Simulation summary

crystal; space group; case; theory; remark; result
gaseous CH2NMe2; -; name: dimethylaminomethyl radical; r2SCAN-D4//ωB97X-D3(BJ); "not checked against measurements; the ion is at best metastable"; anion vertical detachment energy 0.09 eV
orthorhombic zirconium monosilicide; Cmcm; random substitution of silicon by zirconium, 6.2 per 100 lattice sites, or 12% of the Si sites; r2SCAN on PBEsol geometries; -; density of states at the Fermi level 0.48 states/(eV atom)
CH3NH2 adsorbed on Si-terminated ZrSi2(021) (axes c < a < b); -; -; detailed balance with unit sticking on r2SCAN+rVV10//rev-vdW-DF2; the same calculation in rev-vdW-DF2 missed its lab check on binding energies; "log10 of the desorption rate constant in s⁻¹ (200 °C) 5.6; log10 of the desorption rate constant in s⁻¹ (300 °C) 7.5; log10 of the desorption rate constant in s⁻¹ (400 °C) 8.8"
gas-phase dissociative ionization e⁻ + toluene → CH2Ph⁺ + H + 2 e⁻; -; -; B2GP-PLYP-D3(BJ)//ωB97X-D3(BJ); this method's mean absolute error is over its lab check's limit; thermochemical threshold energy at 0 K 10.88 eV
wurtzite zinc monoxide; P6_3mc; defect pair of an interstitial hydrogen atom and substitutional sulfur on the oxygen site, charge +1, Cs symmetry, local vibrational mode: the 3rd highest of 4 found about its light atoms, a bend or wag of H across its bond to O; HSE06 at r2SCAN's lattice; further local modes may be missing; harmonic wavenumber 766 cm-1
rutile TiO2; -; (100) film strained 50% of the way to the lattice of SnO2, space group Pnn2, the ideal rutile cell's axes; GGA-PBEsol; the same calculation in PBEsol on the r2SCAN+rVV10 structure missed its lab check; "optical permittivity along a 6.94; optical permittivity along b 7.33; optical permittivity along c 7.55"
cyclo[CH(O)CHCHCHCH]* + O* → cyclo[CCHCH(O)CHCH]* + OH* on Mo(321); -; -; harmonic transition-state theory on optB88-vdW//rev-vdW-DF2; the same calculation in rev-vdW-DF2 missed its lab check on barriers; "log10 of the forward rate constant in s⁻¹ (200 °C, per site at unit coverages) -1.9; log10 of the forward rate constant in s⁻¹ (300 °C, per site at unit coverages) 0.7; log10 of the forward rate constant in s⁻¹ (400 °C, per site at unit coverages) 2.5; log10 of the backward rate constant in s⁻¹ (300 °C, per site at unit coverages) 6.0"
gaseous InCl2(NHtBu)⁺; -; doublet, cation of: (tert-butylamido)dichloroindium; ωB97X-D3(BJ); the ion is at best metastable; "Hirshfeld charge on the In atom 0.75 e; Hirshfeld charge on each Cl atom -0.14 e; Hirshfeld charge on the tert-butylamido ligand 0.53 e; Hirshfeld spin population on the In atom 0.02; Hirshfeld spin population on each Cl atom 0.00; Hirshfeld spin population on the tert-butylamido ligand 0.97"